Simulation summary

The reaction O-Zr(C5H5)(NMe2)2* + NH3 → O-Zr(NH2)(NMe2)2* + CpH (co-reactant's ligand exchange; following O-H* + ZrCp(NMe2)3 → O-Zr(C5H5)(NMe2)2* + HNMe2; the grafted Zr is bonded to one O of the surface) on α-cristobalite SiO2(101) with a single-silanol density of 4.9 nm⁻² (cell area 1.63 nm²) was studied in r²SCAN+rVV10 (remark: this method missed its lab check on barriers; a barrierless path may exist; a higher saddle may lie on the way), where its activation barrier (from the adsorbed state) equals 1.63 eV, its transition-state energy (relative to the separated reactants) equals 0.93 eV, its reverse barrier (from the adsorbed products) equals 0.35 eV and its overall barrier (largest rise from any state to a later one, desorption included) equals 1.81 eV.